Crystal & Case & Functional & Remark & Result \\
\hline
a-In–Ga–Zn–O with cation ratio In:Ga:Zn = 10:1:1 & O atom (neighbours In at 2.11 Å (which has 5 O), In at 2.20 Å (5 O), In at 2.21 Å (5 O), In at 2.30 Å (4 O); 2.7 Å from the defect) at an O vacancy (charge 0; the missing O was bonded to 4 In; nearest metals In at 1.5 Å, In at 1.9 Å, In at 2.4 Å, In at 2.6 Å and In at 3.7 Å) & r²SCAN & not checked against measurements; a learned potential made the glass; includes a lasting rearrangement of the glass; with the core hole its sign may differ & initial-state contribution to the O 1s binding energy shift from the average over O atoms in the defect-free film 0.29 eV; defect-induced initial-state shift in the O 1s binding energy of the same atom 0.53 eV \\
added Sn atom in a-Ta$_{50}$Si$_{20}$N$_{30}$ & initially placed in the largest voids and relaxed, averaged over sites & PBEsol on r2SCAN geometries & the same calculation in r2SCAN missed its lab check; a learned potential made the glass; an estimate, as the glass settled further at some sites; single hops understate the barrier to diffusion & insertion energy at the transition state of the easiest hop, with respect to bulk Sn 3.57 eV \\
conversion of [Cu(C$_{3}$H$_{4}$N$_{2}$)$_{2}$(H$_{2}$O)$_{4}$]²⁺ to [Cu(C$_{3}$H$_{4}$N$_{2}$)$_{3}$(H$_{2}$O)$_{2}$]²⁺ in water with uptake of one C$_{3}$H$_{4}$N$_{2}$ and loss of 2 H$_{2}$O & ligand, in any protonation state: imidazole & LC-ωPBE-D3(BJ)/SMD//B3LYP-D4 with no outer waters & the same calculation in ωB97M-V/SMD missed its lab check; the method's mean absolute error on like measurements is 10.4 log units & log₁₀ K$_{bind}$ (25 °C) 8.0 \\
H diffusion along the Σ19 (116)[1-10] symmetric tilt grain boundary in bcc Mo & - & GGA-PBEsol & the same calculation in r2SCAN missed its lab check & relative energy of substitutional H, referenced to the most stable H state there 0.93 eV; interstitial H energy relative to the most stable H site there 0.00 eV \\
bare (0001) surface of α-Al$_{2}$O$_{3}$ & ordered monolayer of the carboxylic acid C8H8O2 (R-COOH → RCOO* + H*, R = benzyl, H* on a surface anion), molecular coverage 5.11 nm⁻², 2 per periodic cell & optB88-vdW on rev-vdW-DF2 geometries & this kind of calculation missed its lab check; such changes were mostly too negative; includes a rearrangement of the surface & surface-dipole contribution to the work function change on coating (vacuum-level step, no band bending) -0.82 eV \\
a Si dangling bond (backed by three O) near the interface of SiO2 on Si0.5Ge0.5(001) strained to Si & 3.6 Å into the amorphous SiO2 from interface 2, total charge 0, reaction: Si-H + NH3 → Si-NH2 + H2 & HISS & one path at one site in one model; an end point may not be fully relaxed; the reactants have a lower arrangement; not checked against measurements & E$_{rel}$ of the initial state (ref. charge-neutral passivated site alone and free NH$_{3}$) 0.15 eV \\
CH* + O* → OH* + C* on the Rh(100) surface & - & rev-vdW-DF2 & this method missed its lab check & activation barrier from reactants adsorbed at infinite separation 1.77 eV \\
In(CH$_{3}$O)(CH$_{3}$)$_{2}$ + CH$_{3}$OH → In(CH$_{3}$O)$_{2}$(CH$_{3}$) + CH$_{4}$ (gas-phase protonolysis) & - & ωB97X-D3(BJ) & - & entropy of activation at 298 K and 1 bar (singlet pathway, from separated reactants) -167.8 J/(mol K); ΔZPE‡ (singlet, relative to separated reactants) -6.7 kJ/mol \\